First-principles data

crystal, case, theory, remark, stable charge state at the a-InGaZnO4 VBM [e], stable charge state with the Fermi level at the conduction band minimum of a-InGaZnO4 [e]
near-interface C_O in an a-Al2O3/a-InGaZnO4 stack, distance from interface 2 into the amorphous InGaZnO4: 3.5 Å, TASK, one site in one model; shallow levels aren't counted; a nearby site is lower; a lower state of another sort isn't counted; includes a wider rearrangement of the stack, 6, 4